Task: estimate the HSE06 ΔSCF on r2SCAN geometries result for a defect pair of a Si-on-Hf antisite defect and a N dopant on an O site (SiHf–NO) in zircon-type HfSiO4 (charge +1, atom: Si with 5 O at 1.82 to 1.93 Å, 1 N at 1.86 Å and 1 Si at 2.63 Å, part of the defect) (remark: such values missed their lab check; the frozen core may make Si's shifts 10 to 20% too large).
Answer: Si 2p core-electron binding energy shift (ΔCEBE) relative to the pristine lattice 2.11 eV

Task: estimate the r2SCAN+rVV10//rev-vdW-DF2 result for the reaction OH* → H* + O* on Al/Rh-terminated RhAl(110) precovered with 5.9 Al(CH3) per nm² (slab cell with a surface area of 1.01 nm²) (remark: the same calculation in rev-vdW-DF2 missed its lab check on clean surfaces' barriers; the surface itself rearranges; the layer rearranges into a higher form than its reference, and a lower one may exist; only an estimate, as no saddle converged).
Answer: barrier height from the adsorbed reactant to the transition state 1.60 eV

Q: What does r2SCAN+rVV10 give for a Cl atom (in ClMoO2; bonded to Mo) of the adsorbed product of the step C-H* + MoO2Cl2 → C-MoO2Cl* + HCl on diamond(111):H with one H bonded to every top-layer C (at a coverage of 1.14/nm²) (remark: the product may have lower forms)?
A: The r(Cl-Mo) is 2.29 angstrom and the perpendicular height above the outermost heavy atom of the adsorbate-free substrate is 3.4 angstrom.

Q: What does rev-vdW-DF2 give for (CH3)2NNH2 adsorbed on Ir(111) precovered with 2.5 Me-amd per nm² (1.61 nm² cell, Me-amd: N,N'-dimethylacetamidinate) (remark: this method missed its lab check on clean surfaces)?
A: The adsorption energy (negative values indicate binding) is -1.03 eV.